Compound  Method  Result
ZIF-type Zn MOF with linker position 2 occupied by F and both 4 and 5 by Cl  r2SCAN-D4  bulk modulus B 6.63 GPa; maximum inscribed sphere diameter 8.29 Å
AlIn[Ir(CN)₆]2  Ours   (rVV10)  bulk modulus B 34.2 GPa; H₂O binding energy (BE) 39.7 kJ mol⁻¹; density (calc.) 2.46 g/cm3
TON-framework SiO₂ containing 8 –CF₂– bridges  Ours   (PBE-D4)  bulk modulus B 43.8 GPa; static dielectric constant εs 3.96; H₂O binding energy (BE) 29.8 kJ mol⁻¹
Be ZIF with F at position 2 and N at 4 and 5  Ours   (rVV10)  bulk modulus B 14.7 GPa; static dielectric constant εs 1.92; density (calc.) 0.953 g/cm3
SiGeO₄ zeolite of ITW topology containing 12 CF₂ bridges  Ours   (PBE-D4)  bulk modulus B 30.4 GPa; static dielectric constant εs 4.57; density (calc.) 2.76 g/cm3
LAU-type SiGeO4 with 1 S bridges  Ours   (rVV10)  bulk modulus B 24.0 GPa; optical index n 1.519; static dielectric constant εs 4.20
InY[Ir(CN)₆]2  r2SCAN-D4  bulk modulus B 34.3 GPa; H₂O binding energy (BE) 44.6 kJ mol⁻¹; density (calc.) 2.38 g/cm3
magnesium zeolitic imidazolate framework with the CH₃ group in the 2-position and fluorine in the 4,5-positions  Ours   (rVV10)  bulk modulus B 3.96 GPa; static dielectric constant εs 2.06; density (calc.) 0.980 g/cm3
TON-framework SiGeO₄ containing 0 –NH– bridges  Ours   (PBE-D3)  bulk modulus B 24.8 GPa; optical index n 1.523; static dielectric constant εs 4.22
Cd ZIF with Cl at position 2 and H at 4 and 5  Ours   (rVV10)  bulk modulus B 4.42 GPa; static dielectric constant εs 2.10; density (calc.) 1.05 g/cm3